Computed values

1. amorphous InGaZnO$_4$ generated with a cooling rate of 270 K/ps, O atom (bonded to 2 Ga and 1 Zn; 2.59 Å from the defect) at interstitial H (charge +1; as a hydroxyl; nearest metals Ga at 2.6 Å, Zn at 2.7 Å, In at 2.7 Å, In at 3.0 Å and In at 3.0 Å): r²SCAN (remark: such values missed their lab check; a learned potential made the glass; includes a lasting rearrangement of the glass) ¹⁷O quadrupole coupling constant (C_Q) 4.96 MHz, asymmetry parameter of the nuclear quadrupole interaction 0.69
2. a-Ga-Zn-O (cation ratio Ga:Zn = 1:5), O atom (bonded to 1 Ga and 2 Zn; 2.94 Å from the defect) at an O vacancy holding one H (charge -1; as H on metal; the missing O was bonded to 4 Zn; nearest metals Zn at 1.8 Å, Zn at 1.8 Å, Zn at 2.2 Å, Zn at 2.7 Å and Zn at 3.3 Å): HSE06 on r2SCAN geometries (remark: such values missed their lab check; a learned potential made the glass; metals trap two of the electrons, and in HSE06 such forms are almost never as stable as charge +1) ¹⁷O quadrupole coupling constant (C_Q) 5.21 MHz
3. a-In–Ga–Zn–O with cation ratio In:Ga:Zn = 1:1:2, O atom (bonded to 1 In, 1 Ga and 2 Zn; to 1 In, 1 Ga and 1 Zn without the defect; 3.56 Å from the defect) at interstitial H (charge -1; as a hydroxyl; nearest metals Zn at 2.4 Å, Zn at 2.5 Å, Zn at 2.6 Å, In at 2.8 Å and Zn at 3.1 Å): HSE06 on r2SCAN geometries (remark: such values missed their lab check; a learned potential made the glass; it may ionize in a larger cell; metals trap two of the electrons, and in HSE06 such forms are almost never as stable as charge +1) ¹⁷O quadrupole coupling constant (C_Q) 1.75 MHz
4. a-In–Ga–Zn–O with cation ratio In:Ga:Zn = 3:1:2, O atom (bonded to 1 In, 1 Ga and 2 Zn; 3.13 Å from the defect) at an O vacancy holding one H (charge +1; as H on metal; the missing O was bonded to 2 In and 2 Zn; nearest metals Zn at 1.9 Å, In at 2.1 Å, In at 2.9 Å, Zn at 3.1 Å and Ga at 3.1 Å): LAK on r2SCAN geometries (remark: such values missed their lab check; a learned potential made the glass; the sign means little, as η is near 1) ¹⁷O quadrupole coupling constant (C_Q) 3.04 MHz
5. a-In-Ga-O (cation ratio In:Ga = 1:1), O atom (bonded to 2 In and 1 Ga at 1.88 to 2.14 Å), pristine, quenched model 3: HSE06 on r2SCAN geometries (remark: such values missed their lab check; a learned potential made the glass) ¹⁷O quadrupole coupling constant (C_Q) 5.89 MHz
6. a-In–Ga–Zn–O with cation ratio In:Ga:Zn = 2:2:1, O atom (bonded to 2 In and 1 Ga at 1.81 to 2.20 Å), pristine, quenched model 8: LAK on r2SCAN geometries (remark: such values missed their lab check; a learned potential made the glass) ¹⁷O quadrupole coupling constant (C_Q) 6.05 MHz
7. a-In–Ga–Zn–O with cation ratio In:Ga:Zn = 4:1:1, O atom (bonded to 3 In and 1 Zn; 2.62 Å from the defect) at an O vacancy holding one H (charge +1; as H on metal; the missing O was bonded to 3 In and 1 Ga; nearest metals In at 2.1 Å, Ga at 2.2 Å, In at 2.3 Å, In at 2.7 Å and Zn at 3.0 Å): r²SCAN (remark: such values missed their lab check; a learned potential made the glass) ¹⁷O quadrupole coupling constant (C_Q) 3.11 MHz, asymmetry parameter of the nuclear quadrupole interaction 0.33
8. a-In-Zn-O (cation ratio In:Zn = 1:1), O atom (bonded to 3 In and 1 Zn; 2.63 Å from the defect) at an O vacancy holding one H (charge +1; as H on metal; the missing O was bonded to 4 In; nearest metals In at 2.1 Å, In at 2.2 Å, In at 2.2 Å, In at 2.4 Å and Zn at 3.5 Å): r²SCAN (remark: such values missed their lab check; a learned potential made the glass; the sign means little, as η is near 1) ¹⁷O quadrupole coupling constant (C_Q) 2.66 MHz, asymmetry parameter of the nuclear quadrupole interaction 0.96
9. a-In–Ga–Zn–O with cation ratio In:Ga:Zn = 2:1:1, O atom (bonded to 3 In at 2.04 to 2.09 Å), pristine, quenched model 3: r2SCAN with semicore states (remark: such values missed their lab check; a learned potential made the glass) ¹⁷O quadrupole coupling constant (C_Q) 6.00 MHz
10. a-In–Ga–Zn–O with cation ratio In:Ga:Zn = 1:1:4, O atom (bonded to 1 In and 3 Zn; 3.47 Å from the defect) at interstitial H (charge -1; as H on metal; nearest metals Zn at 1.6 Å, Zn at 1.8 Å, In at 2.9 Å, Zn at 3.0 Å and In at 3.3 Å): r²SCAN (remark: such values missed their lab check; a learned potential made the glass; usually not the lowest form at this charge) ¹⁷O quadrupole coupling constant (C_Q) -4.00 MHz, asymmetry parameter of the nuclear quadrupole interaction 0.74